- 2H-ZnSe, hole carriers: HSE06 + SOC absolute Seebeck coefficient S(T = 300 K) at doping level N = 1e+18 cm⁻³ 469 uV/K, absolute Seebeck coefficient S(T = 300 K) at doping level N = 1e+19 cm⁻³ 282 uV/K, absolute Seebeck coefficient S(T = 300 K) at doping level N = 1e+20 cm⁻³ 131 uV/K, absolute Seebeck coefficient S(T = 300 K) at doping level N = 1e+21 cm⁻³ 37 uV/K
- Sc₂MoO₆ (P4₂/mnm), n-type carriers: HSE06 + SOC absolute Seebeck coefficient S(T = 300 K) at doping level N = 1e+18 cm⁻³ -651 uV/K, absolute Seebeck coefficient S(T = 300 K) at doping level N = 1e+19 cm⁻³ -453 uV/K, absolute Seebeck coefficient S(T = 300 K) at doping level N = 1e+20 cm⁻³ -258 uV/K, absolute Seebeck coefficient S(T = 300 K) at doping level N = 1e+21 cm⁻³ -87 uV/K